Task: estimate the r2SCAN+rVV10 result for a surface W atom (bonded to H and 10 W, and to C of the adsorbate; level with the adsorbate-free surface's top heavy atom; one of 3 alike) beside the adsorbed product of the step C5H5* → C5H4* + H* (earlier: Cp is adsorbed alone) on clean W(110) surface (coverage 0.88 per nm²) (remark: the product may have lower forms).
Answer: bond distance R(W–H) 2.21 angstrom, lower end of the W–W bond-length range 2.64 angstrom, maximum W–W bond length 3.19 angstrom and r(W_surf–C_ads) 2.47 angstrom